First-principles data

At the transition-state theory on rev-vdW-DF2//r2SCAN+rVV10 level, the reaction O-H* + MoO2Br2 → O-MoOBr2(OH)* on amorphous SiO2 surface bearing 4.1 OH groups per nm² (1.45 nm² cell, gas at 10 Pa) (remark: this method missed its lab check on sticking probabilities; one patch of a glass that a learned potential made; the slab has a lower form; with estimated vibrations) shows a log10 of the rate constant of the reaction from the adsorbed state in s⁻¹ (250 °C) of 7.5.
According to transition-state theory on HSE06-D3(BJ)//r2SCAN+rVV10, the reaction MoCl5 → MoCl5* (between the inhibitors) at a full inhibitor layer of bis(dimethylamino)dimethylsilane (bound by SiMe2(NMe2)2 + H* → SiC4H12N* + C2H7N; 1.8 per nm²) on amorphous Al2O3 surface bearing 7.2 OH groups per nm² (1.11 nm² cell, gas at 10 Pa) (remark: not checked against measurements; from a constrained structure, not a true saddle; its electronic state is in doubt; one patch of a glass that a learned potential made; the slab has a lower form; the top may be a constrained point on the way into the layer; with estimated vibrations) has a log10 of the rate constant of the reaction from the adsorbed state in s⁻¹ (400 °C) of 10.7.